According to r²SCAN+rVV10, the reaction N-AlMe2* + N2H4 → N-AlMe(NHNH2)* + CH4 (co-reactant's ligand exchange; following N-H* + AlMe3 → N-AlMe2* + CH4; the grafted Al is bonded to one N and one NH2 of the surface) on AlN(10-10) surface terminated by one NH2 per top-layer Al and one H per top-layer N (0.93 nm² cell) has an Al-N bond length of the newly formed bond in the product of 1.80 angstrom and a H-N bond length of the newly formed bond in the product of 1.02 angstrom.